crystal, system, method, remark, stable charge state q for any EF in the a-InGa3Zn2O8 gap [e]
an O vacancy with added 2 F near the interface of amorphous HfO2 on amorphous InGa3Zn2O8, 1.0 Å into the amorphous HfO2 from interface 1, TASK, one site in one model; shallow levels aren't counted, 0.00